DFT results

substitutional Cl on the O site in amorphous In-Ga-O (In:Ga = 1:5), site-averaged
functional: DD-PBE0
remark: a learned potential made the glass; not checked against measurements
reaction energy for filling the oxygen vacancy with ½Cl₂ (charge state 0 → +1, Fermi level at the CBM, negative if favorable): -1.16 eV